Computed values

Compound & System & Theory & Remark & Result \\
\hline
substrate-free ZrO$_2$ film with a thickness of 8 cation layers, cut parallel to the (101) plane of the polar Pca21 crystal & top and bottom surfaces each with 3 adsorbed NH$_3$ per 37 Å² cell, polar direction c & PBEsol on r²SCAN+rVV10 geometries & not checked against measurements; includes the effect of the field from its faces' net charge; the bare film is only metastable; it may have no barrier to the lower form; only metastable & ΔE per adsorbed NH$_3$ with respect to the clean film (negative when adsorption is favored) -0.991 eV \\
substrate-free Hf$_{0.5}$Zr$_{0.5}$O$_2$ film with a thickness of 8 cation layers, cut parallel to the (011) plane of the polar Pca21 crystal & polar axis along c, alternating Hf and Zr planes, 1 HF adsorbed per 37 Å² surface cell on each side & PBEsol on r²SCAN+rVV10 geometries & not checked against measurements; includes the effect of the field from its faces' net charge; the bare film is only metastable; it may have no barrier to the lower form; only metastable & ΔE per adsorbed HF with respect to the clean film (negative when adsorption is favored) -2.371 eV \\